{"formula": "anatase TiO₂", "sg": "I4₁/amd", "case": "vanadium on the Ti site, ground-state configuration in each charge state", "xc": "DFT-HSE06", "remark": "not checked against measurements", "min eig(P_ij), elastic dipole tensor, q = +1, E_F − E_VBM = 0 (positive for expansion) [eV]": -3.4, "median eigenvalue of P_ij for q = +1 and E_F = E_v (positive = lattice expansion) [eV]": -2.9, "maximum principal elastic dipole, charge +1, E_F − E_VBM = 0 (positive for expansion) [eV]": -1.1}
{"formula": "gas-phase reaction SiI3N(CH3)2 → SiI2N(CH3)2 + I", "xc": "ωB97M(2)//PBE0-D3(BJ)", "enthalpy of reaction at 298 K [kJ mol⁻¹]": 289.2}
{"formula": "ZrNiGa", "sg": "P6̄2m", "case": "r2SCAN-relaxed structure", "xc": "DFT-HSE06", "areal ballistic conductance for transport normal to the (0001) plane [×10¹⁵ S/m²]": 0.573, "areal ballistic conductance for transport normal to the (101̄0) plane [×10¹⁵ S/m²]": 0.0787, "areal ballistic conductance for transport normal to the (112̄0) plane [×10¹⁵ S/m²]": 0.0789, "areal ballistic conductance for transport normal to the (101̄1) plane [×10¹⁵ S/m²]": 0.495}
{"formula": "removal of one neutral iodine atom from gaseous CaI₂⁻ to leave CaI⁻", "xc": "ωB97M-V//ωB97X-D3(BJ)", "remark": "not checked against measurements", "dissociation energy D_0 [eV]": 3.44}
{"formula": "GaN(0001) with every outermost Ga singly capped (OH:H₂O = 3:1), after adsorptive uptake of 3.8 HF nm⁻²", "case": "1.05 nm² surface cell", "xc": "r2SCAN+rVV10", "remark": "a rebuilt layer, which a real surface needn't reach; the polar slab has an unscreened field; the starting surface has a lower form", "average Bader atomic charge before the modification, for lifted surface Ga bonded to 3 of the added F [e]": 1.74, "average Bader charge after modification on lifted surface Ga bonded to 3 added F [e]": 2.11}
{"formula": "In-Zn-O in the amorphous phase (In:Zn at. ratio 1:1)", "case": "O atom (neighbours Zn at 1.97 Å (which has 4 O), Zn at 1.99 Å (5 O), In at 2.21 Å (6 O), In at 2.29 Å (6 O); 2.65 Å from the defect) at interstitial H (charge 0; as H on metal; nearest metals Zn at 1.8 Å, Zn at 1.8 Å, Zn at 2.9 Å, Zn at 3.1 Å and In at 3.6 Å)", "xc": "LAK on r2SCAN geometries", "remark": "a learned potential made the glass; this form is never the stable one in HSE06", "¹⁷O isotropic hyperfine coupling constant [MHz]": -21.0, "¹⁷O hyperfine principal value (smallest in magnitude) [MHz]": -8.4, "¹⁷O hyperfine principal value (intermediate in magnitude) [MHz]": -8.5, "largest-magnitude ¹⁷O A-tensor principal component [MHz]": -46.1}
{"formula": "a-Al₂O₃ with an OH site density of 7.2 sites/nm²", "case": "H2 adsorbed on a full inhibitor layer of chlorotrimethylsilane (bound by SiMe3Cl + H* → SiC3H9* + HCl; 2.7 per nm²), 1.11 nm² surface unit cell, gas-phase pressure of 10 Pa", "xc": "transition-state theory on ωB97M-V//r2SCAN+rVV10", "remark": "r2SCAN+rVV10 missed its lab check on layers' densities and losses; one patch of a glass that a learned potential made; the slab has a lower form", "log10 of the equilibrium fractional coverage by the intact molecule at 250 °C, ignoring reactions": -9.0}
{"formula": "low-density amorphous structure of InGaZnO₄ at 5.24 grams per cubic centimetre", "case": "O atom (bonded to 1 In and 3 Zn; to 1 In and 2 Zn without the defect; 3.68 Å from the defect) at interstitial H (charge +1; as a hydroxyl; nearest metals Zn at 2.6 Å, Zn at 2.6 Å, In at 2.8 Å, In at 2.9 Å and Ga at 3.2 Å)", "xc": "DFT-r2SCAN", "remark": "not checked against measurements; a learned potential made the glass; without the cell's charged background, about 0.2 eV higher per unit of positive charge; with the core hole its sign may differ", "O 1s binding energy shift in the initial-state approximation, relative to the O mean in the pristine film [eV]": 0.20, "initial-state ΔBE(O 1s) vs. the same atom without the defect [eV]": 1.28}
{"formula": "dissociative ionization of gas-phase SiFI₂ by electron impact to give SiFI⁺ + I + 2e⁻", "xc": "PBE0-D3(BJ)//ωB97X-D3(BJ)", "remark": "not checked against measurements", "thermochemical threshold at 0 K [eV]": 10.94}
{"formula": "O interstitial in an amorphous In-Zn mixed oxide (In:Zn = 1:2 by moles of metal)", "case": "site whose q = 0 relaxed structure is a peroxide, In–O distances 2.23 and 2.32 Å to one O and 2.19, 2.29 and 2.41 Å to its partner", "xc": "HSE06 (relaxed in HSE06)", "remark": "a learned potential made the glass; not checked against measurements, and a related check on crystals missed; one site in one model", "transition level ε(0/-1) measured down from the CBM [eV]": 0.41, "transition level ε(-1/-2) measured down from the CBM [eV]": 1.07, "transition level ε(0/-2) measured from the VBM [eV]": 1.53, "transition level ε(0/-1) measured from the VBM [eV]": 1.86, "transition level ε(-1/-2) measured from the VBM [eV]": 1.20}
{"formula": "pristine RuAl(110)", "case": "C atom (in C10H8Co; bonded to H, 2 C and Co; one of 8 alike) of reacted CoCp2 (split into C10H8Co (on Ru) and 2 × H (on Ru)), adsorbed at a surface density of 1.00 × 10¹⁴ per cm²", "xc": "r2SCAN ΔSCF on r2SCAN+rVV10 geometries", "remark": "its lab check passed, but had no case like this; other products may be lower", "C 1s BE (vs. E_F, one-point calibration to experiment) [eV]": 284.54}
{"formula": "β-Si₃N₄", "case": "point defect Au_Si, charge -2, spin 1/2, about C1 symmetry, nucleus: Si with 4 N at 1.65 to 1.75 Å, 3.17 Å from the atom with the most spin", "xc": "DD-PBE0 on HSE06 geometries", "local spin population from Voronoi analysis [electrons]": 0.006}
{"formula": "O interstitial in 4:1:1 (In:Ga:Zn) amorphous In-Ga-Zn oxide", "case": "at a site where it rests at charge 0 as a peroxide ion, with O bonded to In at 2.32 Å, In at 2.35 Å, Zn at 2.49 Å, and O bonded to In at 2.24 Å, In at 2.27 Å, In at 2.62 Å", "xc": "HISS", "remark": "a learned potential made the glass; not checked against measurements, and a related check on crystals missed; a single hole may be bound too weakly; one site in one model; includes a lasting rearrangement of the glass", "transition level ε(0/-1) measured down from the CBM [eV]": 0.54, "transition level ε(-1/-2) measured down from the CBM [eV]": 1.68, "transition level ε(0/-1) measured from the VBM [eV]": 2.67, "transition level ε(-1/-2) measured from the VBM [eV]": 1.53}
{"formula": "interfacial Ag in the Cu(111)/N-TiN(111) coincidence interface (N-terminated TiN)", "case": "area per solute 0.66 nm², supercell with 4:3 surface cells, rotation angle 30°, in-plane strains in TiN of -2.4% and -2.4%", "xc": "DFT-r2SCAN", "remark": "not checked against measurements; an idealized interface, with no sites tried inside the TiN", "E_seg,FS (solute, bulk Cu substitutional site to TiN fracture surface, negative if bound) [eV]": -0.25}
{"formula": "free pair of neutral scandium and technetium atoms", "case": "most stable electronic state found, E = 0 for the dissociated atoms", "xc": "scalar-relativistic Hartree-Fock", "remark": "not checked against measurements", "V(r = 1.2 Å) [eV]": 44.56, "V(r = 1.3 Å) [eV]": 28.45, "V(r = 1.4 Å) [eV]": 18.35, "V(r = 1.5 Å) [eV]": 11.92, "V(r = 1.6 Å) [eV]": 8.102, "V(r = 1.8 Å) [eV]": 4.206}
{"formula": "reaction NiCp2(g) + SiH3N(CH3)2(g) → NiSi(s) + 2 CpH(g) + CH3NCH2(g) + H2(g)", "xc": "RPBE//rev-vdW-DF2", "remark": "this method missed its lab check, putting depositions too far uphill", "electronic contribution to the reaction energy [eV]": -0.70, "Gibbs free energy of reaction at 200 °C and 1 bar partial pressure of each gas [eV]": -2.04, "Gibbs free energy of reaction at 300 °C and 1 bar partial pressure of each gas [eV]": -2.30, "Gibbs free energy of reaction at 400 °C and 1 bar partial pressure of each gas [eV]": -2.56}
{"formula": "Ge-Te bond breaking by H₃PO₄(aq) in GeTe modeled as a GeH₂(OH)-TeGeH₃ cluster", "case": "3 additional explicit water molecules, 1 M etchant, direct pathway without adduct formation", "xc": "ωB97M-V/SMD//B3LYP-D4", "remark": "this method missed its lab check; the vibrations don't confirm a saddle", "Gibbs free energy of the transition state (Ge–O formation, Ge–Te cleavage) relative to the separated reactants at 25 °C [kJ mol⁻¹]": 73.5}
{"formula": "clean Pt(111)", "case": "tetrakis(dimethylamido)hafnium adsorbed on a full inhibitor layer of acetylacetone (enol) (bound by Hacac → C5H7O2* + ½ H2; 2.4 per nm²), 1.67 nm² supercell", "xc": "r2SCAN+rVV10", "remark": "not checked against measurements", "ΔE_ads for the molecularly adsorbed state (negative = stable) [eV]": -0.87}
{"formula": "O-vacancy defect near the interface of an amorphous SiO₂ film on amorphous InGaZnO₄ (model #2)", "case": "a-InGaZnO₄ side, 5.2 Å from interface 1, local coordination 1 Ga + 1 In + 2 Zn", "xc": "DFT-HSE06", "remark": "one site in one model", "net spin polarization N↑ − N↓ in charge state +2 [μB]": 0.00, "min. Ga-Zn distance across vacancy (charge state +2) [Å]": 3.48}
{"formula": "the reaction CH3C(CH2)O* + O* → CH2C(CH2)O* + OH* on Ru(10-15)", "xc": "RPBE//rev-vdW-DF2", "remark": "not checked against measurements", "reaction energy at infinite separation of the adsorbed species [eV]": 0.25}
{"formula": "amorphous InGaZnO_x (In/Ga/Zn molar ratio 4/2/3)", "case": "Ga atom (bonded to 4 O; 2.12 Å from the defect) at an O vacancy (charge +2; the missing O was bonded to 1 Ga and 2 Zn; nearest metals Zn at 2.0 Å, Ga at 2.1 Å, Zn at 2.3 Å, In at 3.5 Å and Ga at 3.6 Å)", "xc": "HSE06 on r2SCAN geometries", "remark": "such values missed their lab check; a learned potential made the glass", "gallium-71 quadrupolar coupling C_Q [MHz]": -18.8}
{"formula": "NbSi₂", "sg": "P6₂22", "case": "point defect N_Si", "xc": "LAK + defect scattering theory", "remark": "not checked against measurements", "isotropic average of the dilute-limit defect resistivity per at.% [μΩ cm per at.%]": 36.8}
{"formula": "Si–C scission (cluster: SiF₃-CH₃, model for: low-k OSG, etchant: HF, solvent: water)", "case": "1 further explicit water, etchant at 1 mol/L, associative path", "xc": "DLPNO-CCSD(T)/CBS//B3LYP-D4 plus ωB97M-V/SMD solvation", "remark": "this method missed its lab check; the change with temperature is unreliable", "common logarithm of the transition-state theory (TST) rate per bond per second in 1 molar etchant at 80 °C": -11.7}
{"formula": "an O vacancy near the interface of orthorhombic Hf0.5Zr0.5O2(100) on amorphous SiO2", "case": "2.1 Å into the amorphous SiO2 from interface 2, at a site bonded to 2 Si", "xc": "DFT-r2SCAN", "remark": "one site in one model; not converged with the cell's size; the same calculation in HSE06 missed its lab check", "Hubbard U of the defect level, U_eff, with q = +1 as the middle charge state [eV]": -1.51}
{"formula": "beta-Ga₂O₃", "case": "V_O-V_O pair, 3-fold Ga-coordinated O site (mean distance 1.91 Å) and 3-fold Ga-coordinated O site (mean distance 1.87 Å), total magnetic moment 1 μB for q = +3 and 0 μB for q = +2, metastable configuration for q = +3", "xc": "DD-r2SCAN", "remark": "one charge is never the lowest (negative U); the pair isn't bound at some charges; such values missed their lab check", "PL FWHM (0 K, electron capture, initial charge +3) [eV]": 0.54}
{"formula": "bare Si(100), with buckled dimers (p(2×2))", "case": "O atom (bonded to H and Si, and to Si of the surface) of intact adsorbed SiMe3(OH), coverage 0.85 per nm²", "xc": "r2SCAN ΔSCF on r2SCAN+rVV10 geometries", "remark": "not checked against measurements; at best metastable, as a reacted form is lower", "core-level O 1s binding-energy shift (relative to O bonded to H and Si in gaseous SiMe3(OH)) [eV]": 0.93, "initial-state part of the O 1s shift (relative to O bonded to H and Si in gaseous SiMe3(OH)) [eV]": 3.55, "final-state (screening) part of the O 1s shift (relative to O bonded to H and Si in gaseous SiMe3(OH)) [eV]": -2.62}
{"formula": "hydrogen-passivated (2×1) reconstruction of the silicon (001) surface, outside the reaction site", "case": "reaction SiH2Cl2(g) → SiH2Cl* + Cl* (dissociative adsorption; SiH2Cl goes to the Si atom and Cl to the Ga atom) at the two atoms of one dimer (bare Si and bare Ga), 2.36 nm² surface cell", "xc": "rev-vdW-DF2//r2SCAN+rVV10", "remark": "r2SCAN+rVV10 missed its lab check on barriers", "activation barrier from the adsorbed state [eV]": 0.38, "transition-state energy relative to the separated reactants [eV]": -0.05, "barrier for the reverse reaction [eV]": 1.05, "overall reaction barrier, maximum energy rise from any state to a subsequent state [eV]": 0.38}
{"formula": "gaseous ZrH4", "case": "name: zirconium tetrahydride", "xc": "binary-encounter-Bethe (BEB) theory on Hartree-Fock orbitals with an ωB97M-V threshold", "remark": "not checked against measurements; Hartree-Fock's electronic state may differ from DFT's", "peak total electron-impact ionisation cross-section [Å²]": 7.10, "electron kinetic energy at the ionisation cross-section peak (E_peak) [eV]": 58}
{"formula": "amorphous In-Ga-Zn oxide (In:Ga:Zn = 2:1:3)", "case": "Zn atom (bonded to 4 O; 2.11 Å from the defect) at an O vacancy (charge +2; the missing O was bonded to 1 In, 1 Ga and 2 Zn; nearest metals Zn at 2.1 Å, Zn at 2.2 Å, In at 2.4 Å, Ga at 2.5 Å and In at 3.0 Å)", "xc": "DFT-r2SCAN", "remark": "not checked against measurements; a learned potential made the glass; without the cell's charged background, about 0.2 eV higher per unit of positive charge; with the core hole its sign may differ", "Zn 1s binding energy shift in the initial-state approximation, relative to the Zn mean in the pristine film [eV]": 0.33, "initial-state ΔBE(Zn 1s) vs. the same atom without the defect [eV]": 0.39}
{"formula": "the reaction H2* → 2 H* on Mo(321) precovered with 10.8 F per nm²", "case": "1.11 nm² cell", "xc": "harmonic transition-state theory on rev-vdW-DF2", "remark": "this method missed its lab check on clean surfaces' barriers", "log10(k_f/s⁻¹) at 200 °C": 6.4, "log10(k_f/s⁻¹) at 300 °C": 7.0, "log10(k_f/s⁻¹) at 400 °C": 7.5, "log₁₀(k_−1/s⁻¹), reverse step, per site with θ = 1 for each reacting adsorbate, T = 300 °C": 6.1, "log10 of the reactive sticking probability at 300 °C, assuming no blocking by the layer": -4.8}
{"formula": "the gas-phase reaction [InCl2(SH)]2 → 2 InCl2(SH)", "xc": "r2SCAN-D4//PBE0-D3(BJ)", "remark": "not checked against measurements", "reaction enthalpy for dissociation at 298 K [kJ mol⁻¹]": 142.8}
{"formula": "amorphous SiBCN with 8% H (modelled as Si28B24N54C8H10)", "case": "reaction Si-C + HF → Si-F + H-C of one molecule with one Si-C bond, at one 1.82 Å bond picked for a low transition state, with the attacked Si bonded to 3 N and 1 C, and the leaving C to 1 B and 2 Si at angles of 106° and 133° to the bond", "xc": "r2SCAN+rVV10", "remark": "not checked against measurements; the glass is a bond-switching model; other bonds change too; this glass's gap and easiest reactions may be those of defects; counted from a lower form of the glass", "initial-state energy (molecule next to the bond) referenced to the free gas and the bare glass [eV]": -0.78}